Within DD-PBE0 on HSE06 geometries, C on O's site next to Ti on Hf's site in HfO2 (Pca21) (charge -1, spin 1/2, on the O site with 3 Hf at a mean 2.10 Å, about C1 symmetry) (remark: this charge is never the stable one; the electron may be partly the host's own) is found to have a net spin on all the C atoms of 0.67 electrons, a net spin on all the Hf atoms of 0.03 electrons, a net spin on all the O atoms of 0.20 electrons and a net spin on all the Ti atoms of 0.10 electrons. A substitutional Si impurity next to a C interstitial (Si_C–C_i) in diamond (carbon) (charge state +1, total spin 1/2, point group approx. Cs) was studied in PBEsol on HSE06 geometries, where its net spin on all the C atoms equals 0.96 electrons and its net spin on all the Si atoms equals 0.04 electrons. A Mg-for-Si substitution next to a Si-on-C antisite (MgSi–SiC) in 4H-carborundum (polytype: 4H, defect charge: +1, total spin: 1/2, Si site: hexagonal, C site: quasi-cubic, approx. defect point group: Cs) was studied in DD-PBE0 on HSE06 geometries (remark: this charge is never the stable one), where its net spin on all the C atoms equals 0.42 electrons, its net spin on all the Mg atoms equals 0.00 electrons and its net spin on all the Si atoms equals 0.58 electrons.